Calculated properties

| Formula | Space group | System | Method | Remark | Result |
|---|---|---|---|---|---|
| periclase (magnesium monoxide) | - | magnesium-site aluminum adjacent to oxygen-site nitrogen, charge +1, spin 1/2, about C2v symmetry, nucleus: O with 6 Mg at 2.09 to 2.11 Å, 3.06 Å from the atom with the most spin, mean of 4 alike | r2SCAN on HSE06 geometries | - | ¹⁷O nuclear quadrupole coupling e²Qq/h 0.13 MHz; Voronoi spin population of the atom 0.006 electrons |
| H-saturated Si(100)-2×1 (two H per dimer, one on each Si) | - | reaction Si-H* + La(iPrCp)3 → Si-La(iPrCp)2* + iPrCpH (ligand exchange on a hydrogen-ended surface), 1.18 nm² cell | r2SCAN+rVV10 | - | ZPE correction to E_ads (before reaction) 0.00 eV; ZPE(separated products) − ZPE(separated reactants) 0.07 eV |
| pristine Ge(001)(2×1) | - | band of the bend of GeH bonded to three Ge (one mode per cell) at the reacting site after the step SiH2Cl2(g) → SiHCl2* + H* (at the two atoms of one dimer (bare Ge and bare Ge)), 2.6 nm² cell | r2SCAN+rVV10 | not checked against measurements; the product may have lower forms | IR intensity per cell with the field normal to the surface 0.3 km/mol |
| nickel monoaluminide (NiAl) | Pm-3m | F-O pair (both atoms off-center substitutionals on Ni sites), CsCl type structure, 108-site supercell, 2.39 Å apart, on lattice sites 4.05 Å apart, sharing 2 host neighbours, F beside 2 Al, O beside 4 Al and 1 Ni | PBEsol on rescaled r2SCAN geometries | not checked against measurements; may include binding to the vacancies beside the guests; the interaction reaches far, so further shells and periodic images may matter | binding energy (positive for attraction) 0.439 eV |